CoSn2 (101)/In6WO12 (12-3-1) by r2SCAN+rVV10 (remark: this method failed a lab check: work of separation) -> work of separation 1.01 J/m²
La0.5Y0.5ScO3/K0.5Ag0.5TaO3 on K0.5Ag0.5TaO3(001) by a dielectric-dependent hybrid + spin-orbit coupling -> hole barrier from the first layer into the second -0.311 eV, theoretical first layer's gap 6.346 eV, theoretical second layer's gap 3.584 eV